Fe1 Ir3 [Pm-3m, cubic]; DFT-PBEsol; magnetization M: 0.20 Bohr magnetons per atom
Co3 Pd1 Pt2 [Amm2, orthorhombic], ferromagnetic (010) planes stacked antiferromagnetically; DFT-PBEsol; magnetization M: 0.00 Bohr magnetons per atom
Fe4PdAl2 [R-3m], at 2 GPa; MS-B86bl; magnetization M: 1.24 Bohr magnetons per atom
Br6 Cs1 K1 U1 [F-43m, cubic]; DFT-r2SCAN; magnetization M: 0.22 Bohr magnetons per atom
Co3 Mo3 Ru2 [Pmm2, orthorhombic]; DFT-r2SCAN; magnetization M: 0.73 Bohr magnetons per atom
rock salt CoO [Fm-3m, cubic], +1.6% biaxial strain parallel to (110), zero out-of-plane strain; PBEsol+SOC (remark: not the ground state); magnetization M: 1.41 Bohr magnetons per atom
Sn3 U1 [P4/mmm, tetragonal], biaxially strained by +4.5% in the (110) plane; DFT (LDA); magnetization M: 0.00 Bohr magnetons per atom
Cu4 Fe3 [R3, rhombohedral], biaxially strained by +4.5% in the (10-10) plane; DFT-r2SCAN; magnetization M: 1.24 Bohr magnetons per atom
HfTa2VO8 [C222], at 6 GPa; DFT-PBEsol; magnetization M: 0.21 Bohr magnetons per atom
Co1 Cu5 Pt1 [R3m, rhombohedral], biaxially strained by -2.4% in the (0001) plane; DFT-PBEsol; magnetization M: 0.21 Bohr magnetons per atom
UCo2Si2 [Fmmm], +3% biaxial strain in the (001) plane; optB86b-vdW+SOC; magnetization M: 0.01 Bohr magnetons per atom
B2 Ni1 O4 [C2/c, monoclinic], 90° spin-spiral state; DFT-PBEsol; magnetization M: 0.00 Bohr magnetons per atom
Cu1 Ni2 Sn1 [P4/mmm, tetragonal], lattice parameters set to Pd2CuSn values; r2SCAN+rVV10; magnetization M: 0.00 Bohr magnetons per atom
Cs1 Fe1 Sb1 [P4/nmm, tetragonal]; DFT (LDA); magnetization M: 0.00 Bohr magnetons per atom
Co3 Ni2 Pt1 [P3m1, trigonal]; WC; magnetization M: 1.10 Bohr magnetons per atom
TiMnPdCd [Pmmm], +0.75% biaxial strain in the (010) plane; DFT-PBEsol (remark: doubtful); magnetization M: 0.29 Bohr magnetons per atom
Co7 Cu1 N2 [P4/mmm, tetragonal]; HSE12s; magnetization M: 1.24 Bohr magnetons per atom
Co9B2Ge4 [I-42m], +4.5% uniaxial strain along [001], other dimensions held; DFT-r2SCAN; magnetization M: 0.53 Bohr magnetons per atom
BaSrMnVO6 [F-43m]; TM (remark: doubtful); magnetization M: 0.20 Bohr magnetons per atom
Ca4 O6 Ru1 [R-3c, rhombohedral], uniaxially strained by -0.8% along [0001]; DFT-r2SCAN; magnetization M: 0.18 Bohr magnetons per atom
Ba1 Cr1 Se3 [Pm-3m, cubic], lattice parameters set to BaMoSe3 values; DFT-r2SCAN; magnetization M: 0.57 Bohr magnetons per atom
Co7 Mo6 [R-3m, rhombohedral], uniaxially strained by +0.8% along [0001]; DFT-PBEsol; magnetization M: 0.14 Bohr magnetons per atom
Co1 In4 Mn3 [P4/mmm, tetragonal]; AM05; magnetization M: 1.06 Bohr magnetons per atom
Co1 O6 Pb1 Ru1 [P312, trigonal], uniaxially strained by -1.5% along [0001]; DFT-r2SCAN; magnetization M: 0.14 Bohr magnetons per atom